Formula & Space group & System & Method & Result \\
\hline
InGa$_5$Te$_4$S$_2$ & No. 8 & tellurium-site iodine (ITe) (site 3 of 4), 8.33% I substitution & rVV10 & calculated maximum bandgap in the neighbourhood of the Fermi energy 0.479 eV; calculated E$_{LUMO}$ − E$_{HOMO}$ 0.000 eV \\
SrMg$_2$F$_6$ & No. 162 & - & HSE12 & calculated minimum direct band gap 10.09 eV \\
SrMgPtGa$_2$ (100) surface & No. 44 & 6.5-Å-thick slab & hybrid DFT (HSE06) & WF 3.41 eV \\
Ti$_3$MoWRh & No. 139 & - & DFT (r2SCAN) & atomic volume 15.4 Å³ per atom \\